First-principles data

Calculations on the gas-phase dissociative electron attachment e⁻ + IrCp(CO)(CNMe) → IrCp(CO) + CNMe⁻ (as loosely held pieces) (CNMe: methyl isocyanide) with B2GP-PLYP-D3(BJ)//ωB97X-D3(BJ) (remark: not checked against measurements; a ground state's spin is unsure) yield a thermochemical reaction threshold ΔE(0 K) of 3.47 eV.
With HSE06 on r2SCAN geometries, we obtain for an In atom (bonded to 5 O; to 6 O without the defect; 3.77 Å from the defect) at interstitial H (charge -1; as a hydroxyl; nearest metals Ga at 2.4 Å, Ga at 2.6 Å, Zn at 2.6 Å, In at 2.7 Å and In at 2.8 Å) in a-In–Ga–Zn–O with cation ratio In:Ga:Zn = 5:1:3 (remark: such values missed their lab check, which had only other elements; a learned potential made the glass; it may ionize in a larger cell; metals trap two of the electrons, and in HSE06 such forms are almost never as stable as charge +1; includes a lasting rearrangement of the glass; the sign means little, as η is near 1) a ¹¹⁵In nuclear quadrupole coupling constant (C_Q) of -186 MHz.
With LC-ωPBE-D3(BJ)/SMD//B3LYP-D4 with no outer waters, we obtain for the anation of [Cr(H2O)6]³⁺ by C2H3O2⁻ in aqueous medium to yield [Cr(C2H3O2)(H2O)5]²⁺ and H2O (ligand, in any protonation state: acetate) (remark: the same calculation in ωB97M-V/SMD missed its lab check; the method's mean absolute error on like measurements is 8.8 log units) a log10 of the complex formation constant at 25 °C of 15.6.
Calculations on H_i in a-In-Ga-Zn-O (In:Ga:Zn = 3:1:1) (structure 3, 168 atoms per cell) with HSE06 (relaxed in HSE06) (remark: a learned potential made the glass; the activation energy is too high, to judge by measurements; corrected for the glass's own relaxation) yield a long-range migration barrier from the lowest-energy site, charge state +1 of 1.42 eV.
With ωB97M-V/C-PCM//B3LYP-D4, we obtain for the aqueous cleavage of the Si-H bond of Si(AsH2)(SiH3)(OH)-H (a cluster model of silicon with arsenic) by OH⁻ (3 further explicit waters, etchant at 1 mol/L, associative path) (remark: this method missed its lab check) a Gibbs free energy of the reactant complex relative to the separated reactants at 25 °C of -16.6 kJ/mol, a free energy of the Si–O bond-forming transition state TS1 relative to the isolated reactants at 25 °C of 32.6 kJ/mol, a free energy of intermediate 1 (adduct) at 25 °C with respect to the separated reactants of -15.8 kJ/mol, a ΔG‡(TS2) with respect to the separated reactants for Si–H bond scission at 25 °C of 32.6 kJ/mol, a Gibbs free energy of the second intermediate (bond cleaved, new group on the central atom) relative to the separated reactants at 25 °C of 13.9 kJ/mol and a relative Gibbs energy of the post-reaction complex (25 °C, separated reactants as zero) of -98.0 kJ/mol.
Calculations on bis(ethylcyclopentadienyl)ruthenium adsorbed on a full inhibitor layer of butanethiol (bound by BuSH + OH* → C4H9S* + H2O; 3.3 per nm²) on a-HfO2 with an OH site density of 6.7 sites/nm² (supercell area 1.19 nm², p_gas = 10 Pa) with transition-state theory on HSE06-D3(BJ)//r2SCAN+rVV10 (remark: not checked against measurements; one patch of a glass that a learned potential made; with estimated vibrations) yield a log₁₀ of the equilibrium fractional surface coverage of the undissociated molecule at 250 °C, reactions excluded of -7.2.
Calculations on one N2 molecule in carbon-doped oxide (SiCOH) with two CH3 for every three Si (amorphous Si27C18O45H54 model) (guest at the saddle point, in the migration bottleneck of one glass model, centred 1.8 Å from the nearest atom before gas insertion, tightest contact N to H 2.45 Å) with r2SCAN+rVV10 (remark: the glass is a bond-switching model; the gas only turns or shifts at the saddle; the top is approximate, as no saddle converged) yield an atoms-in-molecules (AIM) net molecular charge of -0.01 e, a guest molecule bond length of 1.112 Å, a max. glass-atom displacement of 1.25 Å and a deformation energy of the glass of 0.24 eV.
Calculations on nitrogen vacancy near the Si3N4/Si(001) interface (site in the amorphous Si3N4 film, 0.2 Å off interface 2, CN = 3 (Si)) with HISS (remark: one site in one model; a nearby site is lower; a lower state of another sort isn't counted; the same calculation in HSE06 missed its lab check) yield a +3/+1 trap level above the silicon valence band edge of 0.17 eV and a +1/0 trap level above the silicon valence band edge of 0.84 eV.
Calculations on wurtzite AlN with Ga on 4.17% of the cation sites and La on 4.17% of the cation sites (stress-free, one quasi-random Al44Ga2La2N48 cell) with r2SCAN+rVV10 yield an effective coordination number around Al of 4.0, a mean Al bond length of 1.897 Å, an effective coordination number around Ga of 4.0, a mean Ga bond length of 1.951 Å, an effective coordination number around La of 4.0 and a mean La bond length of 2.292 Å.
With ωB97M-V/SMD//B3LYP-D4 with 12 explicit outer waters and a learned potential's vibrations, we obtain for the aqueous conversion of [Cu(CHO2)(H2O)3] (tetrahedral, singlet, ligand bound by 1 carboxyl O) to [Cu(CHO2)(H2O)2] (T-shaped, singlet, ligand bound by 1 carboxyl O) (balanced by liquid water; ligand, in any protonation state: formate) (remark: not checked against measurements; unsure by about 10 kJ/mol) a ΔG° at 25 °C of 10.0 kJ/mol.
Calculations on an ordered monolayer of the silanetriol C4H12O3Si (O-H* + R-Si(OH)3 → O-Si(OH)2R* + H2O, R = butyl) on α-cristobalite SiO2(101) slab with a single-silanol surface coverage of 4.9 per nm² (molecular coverage 2.45 nm⁻², 1 per periodic cell) with rev-vdW-DF2 (remark: not checked against measurements; the silanes aren't cross-linked) yield a reaction energy per molecule relative to the uncoated surface and gas-phase molecules (negative = favorable) of -1.08 eV and an area-normalized reaction energy with respect to the uncoated substrate and the vapor (negative values favorable) of -2.7 eV/nm².
With rev-vdW-DF2, we obtain for C adatoms on the Si-terminated (011) surface of PtSi (axes b < a < c) (1.58 nm² of surface per periodic cell) (remark: not checked against measurements) a mean reaction energy per adsorbate for forming the adlayer from CH4(g) and H2(g), at 0.6 nm⁻² of 3.39 eV, a mean reaction energy per adsorbate for forming the adlayer from CH4(g) and H2(g), at 2.5 nm⁻² of 3.12 eV and a mean reaction energy per adsorbate for forming the adlayer from CH4(g) and H2(g), at 5.1 nm⁻² of 3.10 eV.